Ca2Si3O8 (C2/m), +1% biaxial strain parallel to (001)
functional: PBEsol
energy at which optical absorption first reaches 10 per micrometre: 6.151 eV
R at 589 nm: 9.151 %
n(589 nm): 1.867
extinction coefficient k at 589 nm: 0.000
n(193 nm): 2.220
extinction coefficient k at 193 nm: 0.185